rhombohedral BaCoC<sub>2</sub>O<sub>6</sub> (R-3m), AFM, alternating (10-10) planes by r²SCAN+rVV10 (remark: doubtful: it includes the strain energy of another functional's geometry) -> relative energy (reference: run with ferromagnetic initial moments) -374.6 meV per Co atom